Computed values

Crystal	Case	Functional	Remark	N↑ − N↓ summed over all Be atoms [electrons]	N↑ − N↓ summed over all Ga atoms [electrons]	N↑ − N↓ summed over all O atoms [electrons]
monoclinic Ga2O3	beryllium-for-gallium substitution (BeGa), q = +1, S = 1, 4-coordinate Ga site, mean Ga–O distance 1.84 Å, near-C1 symmetry	DD-PBE0 on HSE06 geometries	a lower, rearranged state exists	-0.01	-0.04	2.05